First-principles data

orthorhombic Sn2HgCdSe2 [Pccm, orthorhombic], SL with (m, n) = (1, 1) | SCAN | reflectance at 589 nm: 54.14 % | optical extinction coefficient at a wavelength of 589 nm: 3.156 | n at 193 nm: 0.767 | optical extinction coefficient at a wavelength of 193 nm: 1.618
alpha-iron disilicide | PBEsol | reflectance at 589 nm: 45.77 % | n at 589 nm: 3.863 | optical extinction coefficient at a wavelength of 589 nm: 2.201 | n at 193 nm: 2.154 | optical extinction coefficient at a wavelength of 193 nm: 3.254; vs expt.: FeSi2 (phase not stated): refractive index 5.5 (at 1000 nm, 298 K, approximate)
MgCdTe2 [Pmmn], 2 + 2 superlattice | r2SCAN | reflectance at 589 nm: 36.89 % | n at 589 nm: 4.040 | optical extinction coefficient at a wavelength of 589 nm: 0.450 | n at 193 nm: 1.678 | optical extinction coefficient at a wavelength of 193 nm: 2.353
orthorhombic Ti3Sb [Cmcm, orthorhombic] | r2SCAN | reflectance at 589 nm: 54.43 % | n at 589 nm: 2.842 | optical extinction coefficient at a wavelength of 589 nm: 3.192 | n at 193 nm: 1.827 | optical extinction coefficient at a wavelength of 193 nm: 2.276
tetragonal Al2YLaO6 [P4/mmm, tetragonal], SL with (m, n) = (1, 1) | evGW0@r²SCAN | reflectance at 589 nm: 10.94 % | n at 589 nm: 1.988 | optical extinction coefficient at a wavelength of 589 nm: 0.000
monoclinic Co2FeMnGe2 [P21/c, monoclinic], SL with (m, n) = (2, 2) | r2SCAN | reflectance at 589 nm: 55.62 % | n at 589 nm: 3.058 | optical extinction coefficient at a wavelength of 589 nm: 3.331 | n at 193 nm: 1.795 | optical extinction coefficient at a wavelength of 193 nm: 1.999
tetragonal GaHf2 [I4/mcm, tetragonal] | LAK | reflectance at 589 nm: 40.82 % | n at 589 nm: 2.652 | optical extinction coefficient at a wavelength of 589 nm: 2.142 | n at 193 nm: 2.603 | optical extinction coefficient at a wavelength of 193 nm: 1.805
hexagonal titanium monotelluride (TiTe) [P-6m2, hexagonal] | LDA | reflectance at 589 nm: 45.06 % | n at 589 nm: 3.852 | optical extinction coefficient at a wavelength of 589 nm: 2.122 | n at 193 nm: 1.746 | optical extinction coefficient at a wavelength of 193 nm: 1.921
orthorhombic Sn2Au3Ag3 [Pmm2, orthorhombic], SL with (m, n) = (1, 1) | LAK | reflectance at 589 nm: 73.71 % | n at 589 nm: 2.089 | optical extinction coefficient at a wavelength of 589 nm: 4.716 | n at 193 nm: 1.105 | optical extinction coefficient at a wavelength of 193 nm: 1.613
trigonal ZnHg3SeSTe2 [P3m1, trigonal], SL with (m, n) = (1, 1) | PBEsol | reflectance at 589 nm: 32.78 % | n at 589 nm: 3.476 | optical extinction coefficient at a wavelength of 589 nm: 0.806 | n at 193 nm: 1.628 | optical extinction coefficient at a wavelength of 193 nm: 2.017
orthorhombic BiLuYO2 [Cmmm, orthorhombic], SL with (m, n) = (1, 1) | PBEsol (remark: doubtful) | reflectance at 589 nm: 13.73 % | n at 589 nm: 2.168 | optical extinction coefficient at a wavelength of 589 nm: 0.128
Al2PBi [R-3m] | r2SCAN | reflectance at 589 nm: 46.83 % | n at 589 nm: 3.301 | optical extinction coefficient at a wavelength of 589 nm: 2.517 | n at 193 nm: 0.830 | optical extinction coefficient at a wavelength of 193 nm: 2.561
Ni4Si [Cmmm] | PBEsol | reflectance at 589 nm: 58.08 % | n at 589 nm: 2.444 | n at 193 nm: 1.234 | optical extinction coefficient at a wavelength of 193 nm: 1.923
cubic lanthanum aluminate | DSH | reflectance at 589 nm: 10.87 % | n at 589 nm: 1.983 | optical extinction coefficient at a wavelength of 589 nm: 0.000; vs expt.: LaAlO3 (phase not stated): refractive index 4.98 (at 299792 nm, at 1 THz)
cubic PbSnW6 [Pm-3, cubic], SL with (m, n) = (1, 1) | optPBE-vdW | reflectance at 589 nm: 56.74 % | n at 589 nm: 4.479 | optical extinction coefficient at a wavelength of 589 nm: 3.376 | n at 193 nm: 2.061 | optical extinction coefficient at a wavelength of 193 nm: 2.605
tetragonal NiPtPdTa [P4/nmm, tetragonal], SL with (m, n) = (1, 1) | PBEsol | reflectance at 589 nm: 56.69 % | n at 589 nm: 5.223 | optical extinction coefficient at a wavelength of 589 nm: 3.084 | n at 193 nm: 1.379 | optical extinction coefficient at a wavelength of 193 nm: 2.237